{"compound": "gas-phase reaction Sc(Me-amd)3 → Sc(Me-amd)2(CH3) + CH3NCNCH3", "system": "Me-amd: N,N'-dimethylacetamidinate", "method": "transition-state theory on ωB97M(2)//PBE0-D3(BJ) with Lindemann falloff", "remark": "the same calculation in ωB97M-V missed its lab check on main-group rates; the saddle lies below the separated products; a bond opens before this saddle, over an unknown barrier", "decadic logarithm of the maximum rate coefficient in s⁻¹ at 300 °C in 100 Pa of N2": -8.8}